1. TcMn2CoO6 [P21/c]: r²SCAN+U density ρ 5.71 g/cm3, D(EF) 0.043 per eV per atom
2. KNbO2 [Cm]: r²SCAN+rVV10 density ρ 5.23 g/cm3, E_compound − E_competing phases 117 meV/atom, E_coh 5.62 eV/atom
3. MnCrO4H [Pm]: r²SCAN+U density ρ 4.83 g/cm3, E_compound − E_competing phases 16 meV/atom
4. InMg3Sm2 [R-3m]: r²SCAN density ρ 5.23 g/cm3, E_compound − E_competing phases 31 meV/atom, D(EF) 0.72 per eV per atom